Simulation summary

formula, space group, theory, atomic volume [A^3/atom]
Janus PtSSe, -, PBE+D3(BJ), 18.4
Zn2SiGeAs4, "I-4, no. 82", PBEsol, 21.8